Calculated properties

LC-ωPBE-D3(BJ)/SMD//B3LYP-D4 predicts that the aqueous oxidation of the Si-Si bond of Si(BH3⁻)(SiH3)(OH)-SiH3 (a cluster model of silicon with boron) by H2O2 (3 further explicit waters, etchant at 1 mol/L, an alternative to the lowest path found, multistep oxidation) (remark: this method missed its lab check) has a Gibbs free energy of activation ΔG‡ at 25 °C for the greatest climb from the reactants or any previously reached minimum of 153.7 kJ mol⁻¹.
ωB97M-V/C-PCM//B3LYP-D4 predicts that Si–O bond cleavage in Si(OH)F2-OSiH3 (a cluster model of SiO2) by F⁻ in aqueous solution (explicit solvation by 4 further H2O, 1 mol dm⁻³ etchant, associative mechanism as an alternative to the lowest route found) (remark: this method missed its lab check; the vibrations don't confirm a saddle) has a Gibbs free energy of activation ΔG‡ at 25 °C for the greatest climb from the reactants or any previously reached minimum of 61.8 kJ mol⁻¹.
ωB97M-V/C-PCM//B3LYP-D4 predicts that the Al–O scission reaction between H3PO4 and a water-solvated aluminum silicate cluster (Al(OH)2(H2O)-OSi(OH)3) (3 additional explicit waters, etchant concentration 1 mol L⁻¹, via initial coordination of the entering ligand to the metal, not the lowest route located) (remark: this method missed its lab check; the metal has fewer neighbors than in many solids, so may react far more easily than its film; the metal may hold too few waters; ωB97M-V's barriers on metals are below measured ones; forms with a further bridge, which can be much lower, were left out) has a Gibbs free energy of activation ΔG‡ at 25 °C for the greatest climb from the reactants or any previously reached minimum of 45.5 kJ mol⁻¹.
PBE0-D3(BJ)/SMD//B3LYP-D4 predicts that the acidic hydrolysis of the Si-Si bond of Si(SiH3)2F-SiH3 (Si cluster model) by H3O⁺(aq) (second alternative to the lowest reaction path found, via an associative mechanism, 3 extra explicit waters, c(etchant) = 1 mol/L) (remark: this method missed its lab check; probably too high, as the hydronium must stay beside the bond) has a Gibbs free energy of activation ΔG‡ at 25 °C for the greatest climb from the reactants or any previously reached minimum of 169.4 kJ mol⁻¹.
LC-ωPBE-D3(BJ)/SMD//B3LYP-D4 gives the reaction of the H2PO4⁻ anion with Si(CH3)2(NH2)–NHSiH3 (model compound for SiCN) that cleaves the Si–N linkage in water (plus 3 explicit H2O, etchant conc. 1 M, proceeding associatively) (remark: this method missed its lab check; ωB97M-V's Si-N barriers are far below those from measured etch rates) a Gibbs free energy of activation ΔG‡ at 25 °C for the greatest climb from the reactants or any previously reached minimum of 38.9 kJ mol⁻¹ and a log10 of the reaction rate per bond in 1/s from the Eyring equation at 25 °C with 1 M etchant of 6.0.
ωB97M-V/SMD//B3LYP-D4 gives Al–N bond cleavage in Al(OH)F(H2O)-NHAl(OH)2(H2O) (a cluster model of AlN) by F⁻ in aqueous solution (with 3 extra explicit water molecules and 1 M etchant, route where the new group first attaches to the metal) (remark: this method missed its lab check; the metal has fewer neighbors than in many solids, so may react far more easily than its film; the metal may hold too few waters; ωB97M-V's barriers on metals are below measured ones; forms with a further bridge, which can be much lower, were left out) a Gibbs free energy of activation ΔG‡ at 25 °C for the greatest climb from the reactants or any previously reached minimum of 46.8 kJ mol⁻¹ and a log10 of the reaction rate per bond in 1/s from the Eyring equation at 25 °C with 1 M etchant of 4.6.
ωB97M-V/SMD//B3LYP-D4 predicts that acid hydrolysis of the Al–N bond in the AlN cluster model AlCl2(H2O)-NH2 by aqueous H3O⁺ (hydrolysis reaction, 3 additional explicit waters, etchant concentration 1 mol/L) (remark: this method missed its lab check; the metal has fewer neighbors than in many solids, so may react far more easily than its film; the metal may hold too few waters; ωB97M-V's barriers on metals are below measured ones) has a Gibbs free energy of activation ΔG‡ at 25 °C for the greatest climb from the reactants or any previously reached minimum of 59.7 kJ mol⁻¹ and a log10 of the reaction rate per bond in 1/s from the Eyring equation at 25 °C with 1 M etchant of 2.3.
ωB97M-V/SMD//B3LYP-D4 gives the splitting in aqueous solution, by the F⁻ anion with the NH4⁺ cation, of the Si–N bond in the Si(OH)3-NH2 cluster used to model silicon nitride (3 extra explicit water molecules, etchant 1 M with components pre-complexed, second non-lowest alternative, associative route) (remark: this method missed its lab check; ωB97M-V's Si-N barriers are far below those from measured etch rates) a Gibbs free energy of activation ΔG‡ at 25 °C for the greatest climb from the reactants or any previously reached minimum of 41.6 kJ mol⁻¹.
PBE0-D3(BJ)/SMD//B3LYP-D4 predicts that the aqueous cleavage of the Si-O bond of Si(C2H5)(CH3)2-OSiH3 (a cluster model of a silylated oxide or low-k film) by HF2⁻ (3 further explicit waters, etchant at 1 mol/L, an alternative to the lowest path found, direct path with no adduct) (remark: this method missed its lab check) has a Gibbs free energy of activation ΔG‡ at 25 °C for the greatest climb from the reactants or any previously reached minimum of 100.0 kJ mol⁻¹.
r²SCAN-D4/SMD//B3LYP-D4 predicts that the aqueous-phase reaction of Si(OH)3-OH with H3PO4 and H3O⁺ that breaks the Si–O bond (associative reaction path, 1 M etchant as a preformed complex, 3 added explicit waters) (remark: this method missed its lab check) has a Gibbs free energy of activation ΔG‡ at 25 °C for the greatest climb from the reactants or any previously reached minimum of 54.2 kJ mol⁻¹ and a log10 k (Eyring, per bond, k in s⁻¹, 25 °C, 1 M preassociated etchant) of 3.3.
r²SCAN-D4/SMD//B3LYP-D4 gives cleavage of Si-C in Si(OH)3-C2H5(aq) under acid hydrolysis by H3O⁺, cluster model of an as-deposited or plasma-exposed low-k dielectric film (plus 3 explicit H2O, etchant conc. 1 M, proceeding directly with no adduct on a path other than the lowest found) (remark: this method missed its lab check; probably too high, as the hydronium must stay beside the bond) a Gibbs free energy of activation ΔG‡ at 25 °C for the greatest climb from the reactants or any previously reached minimum of 174.1 kJ mol⁻¹.
ωB97M-V/SMD//B3LYP-D4 gives the aqueous cleavage of the Si-Si bond of Si(SiH3)F2-SiH3 (a cluster model of silicon) by F⁻ (1 further explicit water, etchant at 1 mol/L, associative path) (remark: this method missed its lab check; rough, as its top isn't a saddle; with so few waters the barrier may be far off) a Gibbs free energy of activation ΔG‡ at 25 °C for the greatest climb from the reactants or any previously reached minimum of 62.8 kJ mol⁻¹ and a log10 of the reaction rate per bond in 1/s from the Eyring equation at 25 °C with 1 M etchant of 1.8.
r²SCAN-D4/SMD//B3LYP-D4 gives Si–N bond cleavage by H3PO4 together with H3O⁺ in the silicon nitride cluster model Si(OH)F2-NHSiH3 in aqueous solution (3 additional explicit water molecules, 1 M preassociated etchant, alternative associative pathway, not the lowest path found) (remark: this method missed its lab check; rough, as a constrained structure stands in for a saddle; ωB97M-V's Si-N barriers are far below those from measured etch rates) a Gibbs free energy of activation ΔG‡ at 25 °C for the greatest climb from the reactants or any previously reached minimum of 51.4 kJ mol⁻¹.
PBE0-D3(BJ)/SMD//B3LYP-D4 gives the Ge–O scission reaction between HCl and a water-solvated germanium silicate cluster (GeF3-OSi(OH)3) (associative reaction path, 1 M etchant as a preformed complex, 3 added explicit waters) (remark: this method missed its lab check) a Gibbs free energy of activation ΔG‡ at 25 °C for the greatest climb from the reactants or any previously reached minimum of 26.7 kJ mol⁻¹ and a log10 k (Eyring, per bond, k in s⁻¹, 25 °C, 1 M preassociated etchant) of 8.1.
ωB97M-V/C-PCM//B3LYP-D4 predicts that the aqueous cleavage of the Ge-Ge bond of GeH3-GeH3 (a cluster model of germanium) by water (helped by H3PO4) (plus 3 explicit H2O, etchant conc. 1 M, proceeding directly with no adduct on a path other than the lowest found) (remark: this method missed its lab check; ωB97M-V's barriers for Ge and SiGe are far above those from measured etch rates) has a Gibbs free energy of activation ΔG‡ at 25 °C for the greatest climb from the reactants or any previously reached minimum of 196.5 kJ mol⁻¹.
ωB97M-V/C-PCM//B3LYP-D4 predicts that acid hydrolysis of the Si–N bond in the SiCN cluster model SiF3-N(CH3)2 by aqueous H3O⁺ (plus 3 explicit H2O, etchant conc. 1 M, proceeding associatively) (remark: this method missed its lab check; ωB97M-V's Si-N barriers are far below those from measured etch rates) has an overall free-energy barrier ΔG‡ (25 °C, largest climb from the reactants or any earlier minimum, even an off-pathway one) of 63.1 kJ mol⁻¹ and a log10 of the reaction rate per bond in 1/s from the Eyring equation at 25 °C with 1 M etchant of 1.7.
PBE0-D3(BJ)/SMD//B3LYP-D4 predicts that the aqueous cleavage of the Si-N bond of Si(OH)3-NHSi(OH)3 (a cluster model of silicon nitride) by H3PO4 with H3O⁺ (3 further explicit waters, etchant at 1 mol/L, its parts already together, associative path) (remark: this method missed its lab check; ωB97M-V's Si-N barriers are far below those from measured etch rates) has a Gibbs free energy of activation ΔG‡ at 25 °C for the greatest climb from the reactants or any previously reached minimum of 42.1 kJ mol⁻¹ and a log10 k (Eyring, per bond, k in s⁻¹, 25 °C, 1 M preassociated etchant) of 5.4.
r²SCAN-D4/SMD//B3LYP-D4 predicts that the reaction in which OH⁻, accompanied by N(CH3)4⁺, splits the Si–N bond of the silicon nitride model fragment Si(NH2)2(OH)-N(SiH3)2 in an aqueous medium (associative reaction path, 1 M etchant as a preformed complex, 3 added explicit waters) (remark: this method missed its lab check; ωB97M-V's Si-N barriers are far below those from measured etch rates) has a Gibbs free energy of activation ΔG‡ at 25 °C for the greatest climb from the reactants or any previously reached minimum of 61.7 kJ mol⁻¹ and a log10 k (Eyring, per bond, k in s⁻¹, 25 °C, 1 M preassociated etchant) of 2.0.
r²SCAN-D4/SMD//B3LYP-D4 gives the aqueous cleavage of the Ge-Ge bond of GeH2-Ge on an edge of a ten-atom cage cut from germanium and capped with H, as on a (100) face (a cluster model of germanium) by OH⁻ (microsolvated by 3 additional H2O, c(etchant) = 1 mol/L, direct path without an adduct) (remark: this method missed its lab check; ωB97M-V's barriers for Ge and SiGe are far above those from measured etch rates) a Gibbs free energy of activation ΔG‡ at 25 °C for the greatest climb from the reactants or any previously reached minimum of 96.5 kJ mol⁻¹ and a log10 of the reaction rate per bond in 1/s from the Eyring equation at 25 °C with 1 M etchant of -4.1.
r²SCAN-D4/SMD//B3LYP-D4 predicts that H3PO4 attack on an Al(OH)F(H2O)-NHAl(OH)2(H2O) cluster representing AlN with Al–N bond rupture in aqueous medium (with 3 extra explicit water molecules and 1 M etchant, route where the new group first attaches to the metal) (remark: this method missed its lab check; rough, as its top isn't a saddle; the metal has fewer neighbors than in many solids, so may react far more easily than its film; the metal may hold too few waters; ωB97M-V's barriers on metals are below measured ones; forms with a further bridge, which can be much lower, were left out) has a Gibbs free energy of activation ΔG‡ at 25 °C for the greatest climb from the reactants or any previously reached minimum of 60.5 kJ mol⁻¹ and a log10 of the reaction rate per bond in 1/s from the Eyring equation at 25 °C with 1 M etchant of 2.2.
r²SCAN-D4/SMD//B3LYP-D4 predicts that the aqueous cleavage of the Si-N bond of Si(SiH3)3-NHSiH3 (a cluster model of silicon-rich nitride) by water (3 additional explicit water molecules, pure water, associative mechanism) (remark: this method missed its lab check; ωB97M-V's Si-N barriers are far below those from measured etch rates) has a Gibbs free energy of activation ΔG‡ at 25 °C for the greatest climb from the reactants or any previously reached minimum of 90.9 kJ mol⁻¹ and a log10 of the reaction rate per bond in 1/s from the Eyring equation for pure water at 25 °C of -3.1.
ωB97M-V/C-PCM//B3LYP-D4 gives the aqueous cleavage of the Ge-O bond of Ge(GeH3)2(OH)-OGeH3 (a cluster model of germanium's native oxide) by F⁻ (plus 3 explicit H2O, etchant conc. 1 M, proceeding associatively) (remark: this method missed its lab check) a Gibbs free energy of activation ΔG‡ at 25 °C for the greatest climb from the reactants or any previously reached minimum of 59.0 kJ mol⁻¹ and a log10 of the reaction rate per bond in 1/s from the Eyring equation at 25 °C with 1 M etchant of 2.5.
ωB97M-V/SMD//B3LYP-D4 predicts that the aqueous cleavage of the Si-O bond of Si(CF3)(OH)2-OSiH3 (a cluster model of a low-k film or a silane's monolayer) by HF with H3O⁺ (associative reaction path, 1 M etchant as a preformed complex, 3 added explicit waters) (remark: this method missed its lab check) has a Gibbs free energy of activation ΔG‡ at 25 °C for the greatest climb from the reactants or any previously reached minimum of 37.5 kJ mol⁻¹ and a log10 k (Eyring, per bond, k in s⁻¹, 25 °C, 1 M preassociated etchant) of 6.2.
r²SCAN-D4/SMD//B3LYP-D4 predicts that the silicon nitride wet-etch step in which H2O cleaves the Si-N bond of the model cluster SiF3-NHSiH3 in aqueous solution (cluster-continuum, 1 added explicit waters, pure H2O, addition–elimination via an adduct) (remark: this method missed its lab check; ωB97M-V's Si-N barriers are far below those from measured etch rates) has a Gibbs free energy of activation ΔG‡ at 25 °C for the greatest climb from the reactants or any previously reached minimum of 47.9 kJ mol⁻¹ and a log10 of the reaction rate per bond in 1/s from the Eyring equation for pure water at 25 °C of 4.4.
r²SCAN-D4/SMD//B3LYP-D4 gives the Ge–H bond of Ge(SiH3)3–H, a SiGe cluster model, cleaved by acid hydrolysis with H3O⁺ in water (microsolvated by 3 additional H2O, c(etchant) = 1 mol/L, direct path without an adduct) (remark: this method missed its lab check; ωB97M-V's barriers for Ge and SiGe are far above those from measured etch rates) a Gibbs free energy of activation ΔG‡ at 25 °C for the greatest climb from the reactants or any previously reached minimum of 142.3 kJ mol⁻¹ and a log10 of the reaction rate per bond in 1/s from the Eyring equation at 25 °C with 1 M etchant of -12.1.
r²SCAN-D4/SMD//B3LYP-D4 predicts that H3PO4 attack on a Sn(OH)3-OSn(OH)3 cluster representing SnO2 with Sn–O bond rupture in aqueous medium (1 further explicit water, etchant at 1 mol/L, an alternative to the lowest path found, a path on which the metal first binds the new group) (remark: this method missed its lab check; the metal has fewer neighbors than in many solids, so may react far more easily than its film; the metal may hold too few waters; ωB97M-V's barriers on metals are below measured ones; forms with a further bridge, which can be much lower, were left out) has a Gibbs free energy of activation ΔG‡ at 25 °C for the greatest climb from the reactants or any previously reached minimum of 48.7 kJ mol⁻¹.
ωB97M-V/SMD//B3LYP-D4 predicts that aqueous H2O2/F⁻ oxidation of the Si-H bond, with Si(SiH3)2(OH)-H as a cluster model of silicon (3 extra waters included explicitly, relative to the preassociated etchant at 1 M, multistep oxidation path) (remark: this method missed its lab check) has a Gibbs free energy of activation ΔG‡ at 25 °C for the greatest climb from the reactants or any previously reached minimum of 94.6 kJ mol⁻¹ and a log10 k (Eyring, per bond, k in s⁻¹, 25 °C, 1 M preassociated etchant) of -3.8.
ωB97M-V/C-PCM//B3LYP-D4 gives HF-assisted hydrolysis of the Si–N bond in the silicon nitride cluster model Si(NH2)2(OH)-NHSiH3 in aqueous solution (plus 3 explicit H2O, etchant conc. 1 M, proceeding associatively) (remark: this method missed its lab check; probably overstates the barrier, as another protonated group would leave first; ωB97M-V's Si-N barriers are far below those from measured etch rates) an overall free-energy barrier ΔG‡ (25 °C, largest climb from the reactants or any earlier minimum, even an off-pathway one) of 71.6 kJ mol⁻¹ and a log10 of the reaction rate per bond in 1/s from the Eyring equation at 25 °C with 1 M etchant of 0.3.
PBE0-D3(BJ)/SMD//B3LYP-D4 predicts that the aqueous cleavage of the Si-H bond of SiH2(SiH3)-H (a cluster model of silicon) by water (helped by NH3) (3 further explicit waters, etchant at 1 mol/L, associative path) (remark: this method missed its lab check) has a Gibbs free energy of activation ΔG‡ at 25 °C for the greatest climb from the reactants or any previously reached minimum of 80.2 kJ mol⁻¹ and a log10 of the reaction rate per bond in 1/s from the Eyring equation at 25 °C with 1 M etchant of -1.3.
ωB97M-V/C-PCM//B3LYP-D4 gives the aqueous cleavage of the Si-O bond of SiF2-O in the ring SiF2O(SiH2O) (a cluster model of strained SiO2) by HF with H3O⁺ (3 additional explicit water molecules, 1 M preassociated etchant, alternative associative pathway, not the lowest path found) (remark: this method missed its lab check; rough, as a constrained structure stands in for a saddle) a Gibbs free energy of activation ΔG‡ at 25 °C for the greatest climb from the reactants or any previously reached minimum of 36.8 kJ mol⁻¹.
LC-ωPBE-D3(BJ)/SMD//B3LYP-D4 predicts that the aqueous In–As oxidation reaction between H2O2 and the In(OH)2(H2O)–AsH2 molecular cluster model of InAs (stepwise oxidative pathway, 1 M etchant, 6 added explicit waters) (remark: this method missed its lab check; the metal has fewer neighbors than in many solids, so may react far more easily than its film; the metal may hold too few waters; ωB97M-V's barriers on metals are below measured ones) has a Gibbs free energy of activation ΔG‡ at 25 °C for the greatest climb from the reactants or any previously reached minimum of 153.9 kJ mol⁻¹ and a log10 of the reaction rate per bond in 1/s from the Eyring equation at 25 °C with 1 M etchant of -14.2.
DLPNO-CCSD(T)/CBS//B3LYP-D4 plus ωB97M-V/SMD solvation predicts that Ge-Si bond breaking by H2O in the water-solvated Ge(SiH3)(OH)2-SiH3 cluster model of SiGe (no added explicit water, 1 mol L⁻¹ etchant, direct reaction path bypassing any adduct) (remark: this method missed its lab check; ωB97M-V's barriers for Ge and SiGe are far above those from measured etch rates) has a Gibbs free energy of activation ΔG‡ at 25 °C for the greatest climb from the reactants or any previously reached minimum of 195.2 kJ mol⁻¹ and a log10 of the reaction rate per bond in 1/s from the Eyring equation for pure water at 25 °C of -21.4.